formula, symmetry, system, theory, remark, result, experiment
Mn2ZnS3, C2/m, ordered Immm structure, optB88-vdW, not the ground state, average DOS within approximately ±0.4 eV of the Fermi level 0.576 states/eV per atom; spin polarization near the Fermi level -23.77 %; highest spin magnetic moment among all atomic sites 3.820 Bohr magnetons, -
SnZnO2, P4mm, at 0.5 GPa, PBE+D3(BJ), -, conduction-band effective mass 0.50 m₀, -
Sn3N4 (tin nitride), P31c, -, PBE0, -, calculated smallest valence-to-conduction band gap at the same k-point 2.252 eV, "Sn3N4 (γ, spinel, Fd-3m): band gap = 1.55 eV"
MoPd2NiGe2, P-4m2, -, MACE-MPA-0 (machine-learned potential), -, volume per atom 15.0 Å^3/atom, -
ScBN2, P3m1, at 5 GPa, TASK, -, hole effective mass m_h* harmonically averaged over directions 0.744 m₀, -
TmCo6Ge6, P6/mmm, -, DFT (PBE), -, formation enthalpy -0.35 eV/atom, -
Cu6GaSn, Pmm2, ε_biax = +0.8% in the (001) plane, DFT (PBEsol), -, largest Sn–ligand distance in the first coordination shell 2.701 angstrom; out-of-plane strain ε_⊥ for the (001) orientation -0.853 %, -
Zn6STe5, Cm, -, DFT (LDA), -, hole effective mass m_h* harmonically averaged over directions 0.196 m₀, -